Benchmark for anti-CdCl2-type Cs2O (R-3m)

Lattice constant a: calculated: DFT (r2SCAN) 4.204 Å; DFT-PBEsol 4.125 Å | expt.: 4.25 Å (anti-CdCl2 type); 4.256 Å (anti-CdCl2 type, single crystal, single-crystal X-ray diffraction)
Lattice constant c: calculated: DFT (r2SCAN) 20.22 Å; DFT-PBEsol 20.65 Å | expt.: 18.99 Å (anti-CdCl2 type, single crystal, single-crystal X-ray diffraction); 18.819 Å (anti-CdCl2 type); 18.967 Å (anti-CdCl2 type)